When a neutral O vacancy (V$_{O}$) in LaAgOS (lanthanum silver oxysulfide) in #129 (32-atom cell, from the pure elements) is calculated with DFT-PBEsol, the E$_f$ is 5.98 eV. When a neutral cesium vacancy in vacancy-ordered double perovskite Cs2PdI6 (36-atom simulation cell) is calculated with DFT-PBEsol, the average outward displacement of the defect's nearest neighbors is -0.018 Å and the maximum host-atom displacement is 0.018 Å. We ran optB88-vdW on a substitutional In impurity at the Ta site (In$_{Ta}$) in 1T-tantalum(IV) selenide (under -3% of biaxial strain in the (0001) plane, 1 in 9) and found that its near-Fermi-level density of states (DOS, window half-width ≈ 0.4 eV) is 0.503 states/eV per atom. As measured, PbS (Fm-3m) has an ionisation energy of 5 eV (photoemission threshold). When the (110) face of galena (lead monosulfide) (8.3 Å film) is calculated with DFT (LDA), the ionisation energy is 4.70 eV. We ran DFT (LDA) on Ni$_2$GeSi in #11 and found that its near-Fermi-level density of states (DOS, window half-width ≈ 0.2 eV) is 0.268 states/eV per atom. We ran LAK on a substitutional Pb impurity at the Li site (Pb$_{Li}$) (6-fold site) in Li$_3$N (trilithium nitride) in #191 (1 in 24) (remark: doubtful: it includes the strain energy of another functional's geometry) and found that its substitution energy E$_{sub}$ is 3.15 eV. We ran DFT (r2SCAN) on neutral Rh on the Sc site (Rh$_{Sc}$) in CsCl-type ScRh (32-atom cell, Rh-rich) and found that its E$_f$ is 0.17 eV. We ran r²SCAN+rVV10 on a 2D sheet of Bi$_2$Sb$_2$SeTe$_5$ in #12 (2 layers) and found that its ionisation energy is 5.14 eV. When a substitutional P impurity at the O site (P$_{O}$) (site 2 of 10) in MgGe$_2$O$_5$ in #7 (1 in 20) is calculated with PBE+D3, the calculated largest gap near E$_F$ is 0.585 eV and the calculated occupied-unoccupied gap is 0.482 eV. We ran DFT (LDA) on the neutral O self-interstitial (O$_{i}$) in rutile-type zirconium(IV) oxide (24-atom cell, Zr-rich) (remark: doubtful: it includes the strain energy of another functional's geometry) and found that its E$_f$ is 6.13 eV. When the (0001) surface of NbCo3 in P63/mmc (8.3 Å film) is calculated with DFT-PBEsol, the near-Fermi-level density of states (DOS, window half-width ≈ 0.2 eV) is 1.769 states/eV per atom. We ran DFT (r2SCAN) on a 2D sheet of BiSb$_3$S$_3$Te$_3$ in #8 (1 layer) (remark: doubtful) and found that its EA is 4.55 eV. When a neutral As interstitial in zircon-type YAsO4 in I41/amd (36-atom cell) is calculated with DFT-PBEsol, the maximum host-atom displacement is 1.317 Å. We ran DFT-PBEsol on HfZrTi$_2$O$_8$ in #21 and found that its atomic volume is 12.7 Å³/atom. We ran DFT (LDA) on the HfTi$_4$N$_5$(001) surface in #71 (7.6 Å film) and found that its near-Fermi-level density of states (DOS, window half-width ≈ 0.2 eV) is 0.527 states/eV per atom. When the TaNbP$_2$(11-20) surface in #187 (6.6 Å film) is calculated with DFT-PBE, the work function Φ is 3.83 eV. When a 2D sheet of germanane (germanium monohydride) in #164 (1 layer) is calculated with rev-vdW-DF2, the ionisation energy is 5.06 eV. When CuInSSe in #156 is calculated with PET-MAD-S 1.6 (machine-learned potential), the atomic volume is 23.0 Å³/atom. When a neutral Sc vacancy (V$_{Sc}$) (site 1 of 3) in YSc$_5$N$_6$ in #12 (24-atom cell) is calculated with HSEsol (remark: doubtful: the moment doesn't fit the electron count, so bands are partly filled on this k-mesh), the calculated largest gap near E$_F$ is 0.872 eV, the calculated occupied-unoccupied gap is 0.000 eV, the total spin magnetic moment of the cell is 2.249 μB and the largest single-site spin moment (m$_{max}$) is 0.277 μB. When K$_2$Ba$_3$Ca$_3$ in #160 is calculated with PET-OMAD-S (machine-learned potential), the highest Gamma-point phonon wavenumber of the calculated cell is 117.0 cm⁻¹. When a substitutional Al impurity at the Sc site (Al$_{Sc}$) in LuSc$_2$F$_9$ in #65 (1 in 4) is calculated with hybrid DFT (HSE06), the calculated largest gap near E$_F$ is 8.875 eV and the calculated occupied-unoccupied gap is 8.875 eV. When Al$_5$Sb$_2$As$_3$ in #8 is calculated with DFT (r2SCAN), the electron effective mass m* is 0.34 m_e. When Ti (P63/mmc) is measured, the mean surface energy is 1.7 J/m². We ran EAM (force field) on the alpha-titanium(10-10) surface in #194 (12.7 Å film) and found that its γ$_{surf}$ is 1.36 J m⁻². We ran DFT-PBEsol on the (100) surface of TiGeO4 in Cmmm (12.8 Å film) and found that its average nearest-neighbour interatomic distance is 1.851 Å, its slab thickness between the outermost nuclei is 12.23 Å and its separation of the closest pair of atoms is 1.794 Å. When the (11-20) surface of CdHgSTe in R3m (6.7 Å film) is calculated with DFT-PBE, the ionisation energy is 5.43 eV. When the NaBa$_3$N(11-20) surface in #194 (16.7 Å film) is calculated with DFT-PBEsol, the γ$_{surf}$ is 0.28 J m⁻². When the (110) surface of Au3CuIn2 in P4mm (10.0 Å film) is calculated with r²SCAN+D4, the work function Φ is 4.59 eV. When a sheet of WMoO6 in Pm (2 layers) is calculated with rev-vdW-DF2 (remark: doubtful), the EA is 7.22 eV. We ran DFT-PBE on a substitutional Nb impurity at the vanadium site (Nb$_{V}$) in TiVO$_4$ in #65 (1 in 4) and found that its near-Fermi-level density of states (DOS, window half-width ≈ 0.4 eV) is 0.342 states/eV per atom, its spin polarization ratio near the Fermi energy is 91.47 %, its total spin magnetic moment of the cell is 4 μB and its largest single-site spin moment (m$_{max}$) is 1.210 μB. When InAl$_2$AsSb$_2$ in #156 is calculated with DFT-PBE, the formation energy is -0.17 eV per atom. When the WTeO$_6$(10-10) surface in #148 (4.4 Å film) is calculated with DFT-PBE (remark: doubtful: it includes the strain energy of another functional's geometry), the γ$_{surf}$ is 0.49 J m⁻². We ran DFT (r2SCAN) on a neutral N vacancy (V$_{N}$) (site 7 of 8) in ScB$_7$N$_8$ in #8 (48-atom cell, from the pure elements) (remark: doubtful: it includes the strain energy of another functional's geometry) and found that its E$_f$ is 8.44 eV.